Ge2Mg3O8Zn (R-3m, #166) by GGA-PBEsol → E_form -2.19 eV per atom
AlAsSe2Te2 (P-6m2, #187) by PET-OMat-S (machine-learned potential) (remark: doubtful: it includes the strain energy of another functional's geometry) → E_form -0.08 eV per atom
α-Bi2Pd (C2/m, #12), P-1 before relaxation by DFT-LDA (remark: doubtful: it includes the strain energy of another functional's geometry) → E_form -0.25 eV per atom
BiP (R3m) by MACE-MPA-0 (machine-learned potential) → E_form 0.10 eV per atom